r²SCAN+rVV10 run on freestanding (001)-oriented monoclinic HfO₂ (P21/c) thin film with a thickness of 6 cation layers, 2×1 cell, bare, 1 Al on Hf sites and 1 F on O sites per 53 Å² cell, dopants in the second cation layer (remark: not checked against measurements) finished: mean Al ECoN = 5.0, average nearest-neighbor bond length of Al = 1.895 Å, average Bader charge of Al = 2.52 e, ⟨N_cat⟩ of F = 2, average nearest-neighbor bond length of F = 2.240 Å, average Bader charge of F = -0.82 e